Simulation summary

r2SCAN molecular dynamics predicts that one impact of a neutral 5 eV H atom on bare W(110) surface (0° off normal, aimed 0.1 Å from the uppermost W, initial line of flight 0.10 Å from top W and 1.48 Å from W at depth 2.1 Å, T_sub = 0 K, depth w.r.t. the uppermost host atom (+ below, − above)) (remark: one trajectory, not a mean; leaves out the loss to the electrons, which may be larger) has a projectile–nearest-atom separation at 0.3 fs of 2.86 Å, a projectile–nearest-atom separation at 2.2 fs of 2.23 Å, a projectile–nearest-atom separation at 3.9 fs of 1.59 Å, a projectile–nearest-atom separation at 5.9 fs of 1.09 Å, a projectile–nearest-atom separation at 6.8 fs of 1.23 Å and a projectile–nearest-atom separation at 8.7 fs of 1.89 Å.
r2SCAN molecular dynamics gives one impact of a neutral 14.3 eV Xe atom on bare Pt(111) (incident at 45° from the normal, on a line that passes 1.84 Å from Pt at the top and 1.91 Å from Pt at the top, slab at 0 K, depths below the host's highest atom, negative above it) (remark: one trajectory, not a mean) a projectile–nearest-atom separation at 251.2 fs of 4.56 Å.